First-principles data

Formula, Symmetry, Method, Remark, Energy of formation [eV per atom]
L12 VCo3, -, SCAN, -, -0.07
Ca2MgNSb, P4/mmm, r2SCAN meta-GGA, -, -1.11
tantalum vanadium boride Ta2VB4, Immm, r2SCAN meta-GGA, -, -0.79
GePtO4, P2/m, AM05, -, -1.08
Sc-Hf-Zr-Ir compound Sc3HfZr2Ir6, C2/m, DFT (PBEsol), -, -0.91
Li2RhSb, F-43m, rev-vdW-DF2, -, -0.35
BaSrCaFeO5, Imm2, DFT (PBEsol), doubtful, -2.43
Hf2TiCN2, I4/mmm, HSE06 hybrid DFT, doubtful: it includes the strain energy of another functional's geometry, -1.58
W2CSi, Pmn2_1, r2SCAN+SOC, -, 0.12
PbInN, P4/nmm, PET-MAD-S 1.6 (machine-learned potential), -, 0.40
Ba-Mg-Sn compound BaMgSn, P4/nmm, HSE06 hybrid DFT, doubtful: it includes the strain energy of another functional's geometry, -0.67
LuCuOS, Cmme, DFT (PBEsol), -, -1.99
B3N2P, C222, rev-vdW-DF2, -, -0.57
ScGa2, Cmcm, optB86b-vdW, doubtful: it includes the strain energy of another functional's geometry, -0.47
ordered LiSr0.5Ca0.5As, P-3m1, HSE06 hybrid DFT, -, -1.16
Cu-Ir-Ga compound Cu2IrGa, P4/mmm, PET-OMAD-S (machine-learned potential), -, -0.20